Simulation summary

Calculations on a nanosheet of ordered As2Se0.5S2.5 with LDA (remark: doubtful: it includes the strain energy of another functional's geometry) yield an energy of mixing from As2Se3 and As2S3 as such sheets of -7.645 meV/atom.